Simulation summary

[DFT (PBEsol)] ScAuGa (space group #187): DOS near EF (about ±0.2 eV) = 0.666 states/eV per atom, avg. Fermi velocity vF = 4.484 10⁵ m/s
[hybrid DFT (HSE06)] Pd8Ga2Bi (space group #12) (remark: doubtful: it includes the strain energy of another functional's geometry): formation energy per atom = -0.61 eV atom⁻¹
[hybrid DFT (HSE06)] Hf2Ga2C (space group R-3m) (remark: without LO-TO splitting): maximum zone-center phonon frequency (no LO-TO splitting) = 633 1/cm
[BLYP] YPd2Al (space group #194): formation energy per atom = -1.01 eV atom⁻¹
[PET-OMAD-S (machine-learned potential)] Ga5PSb4 (space group #82), at 3 gigapascals: G_VRH = 30.60 GPa, modulus of elasticity (Hill average) = 79.74 GPa, C11 = 100.6 GPa, C12 = 46.67 GPa, C13 = 54.41 GPa, C33 = 94.28 GPa
[r2SCAN+rVV10] Na3Mn2BiO6 (space group #12): maximum local spin moment = 3.652 μ_B
[PBEsol+DMFT] ZnPt4Ni2Pd2 (space group #44): maximum PM-phase persistent d-shell moment = 0.424 μ_B, max. d-shell μ_inst = 1.049 μ_B, mass enhancement m*/m = 1.562
[DFT (r2SCAN)] TaTiW2Co8 (space group P3m1): DOS near EF (about ±0.4 eV) = 1.390 states/eV per atom, G_VRH = 121.7 GPa, modulus of elasticity (Hill average) = 319.0 GPa, C11 = 492.7 GPa, C12 = 187.8 GPa, C13 = 170.2 GPa
[PBEsol+SOC] CoCuAs (space group #129): DOS near EF (about ±0.2 eV) = 0.776 states/eV per atom, maximum local spin moment = 0.252 μ_B, max. abs. orbital moment on a single atom = 0.008 μ_B
[DFT-LDA] Ag2FeCuAs2O8 (space group #81) (remark: doubtful: it includes the strain energy of another functional's geometry): formation energy per atom = -0.91 eV atom⁻¹
[PET-OMat-S (machine-learned potential)] In5AlAs4Sb2 (space group #25): G_VRH = 24.24 GPa, modulus of elasticity (Hill average) = 61.90 GPa, Hill-averaged Poisson ratio = 0.277, empirically predicted hardness HV = 3.660 GPa, isotropic aggregate VP = 3.906 km s⁻¹, vt (polycrystal) = 2.169 km s⁻¹
[hybrid DFT (HSE06)] Hf2Ti4AuSb (space group #6): formation energy per atom = -0.32 eV atom⁻¹
[HSE06+D3] tetragonal bismuth(III) oxybromide (space group #129): electron effective mass = 0.35 m₀
[SevenNet-l3i5 (machine-learned potential)] CdNi2Al (space group #123): bulk modulus B = 130 GPa
[MS2] CdAlSbTe (space group R3m) (remark: doubtful: it includes the strain energy of another functional's geometry): formation energy per atom = -0.30 eV atom⁻¹
[TASK] C10ZnMn2O10 (space group #2) (remark: doubtful): electron effective mass = 3.05 m₀